DFT results

* aniline on the bare InAs(110) surface, molecular adsorption, coverage 0.64 nm⁻²: r2SCAN+rVV10 adsorption-induced deformation energy of the surface 0.16 eV, E(adsorbate in adsorbed geometry) − E(relaxed free adsorbate) 0.04 eV, interaction energy of the deformed adsorbate and surface -1.43 eV, nonlocal dispersion contribution to the adsorption energy -0.39 eV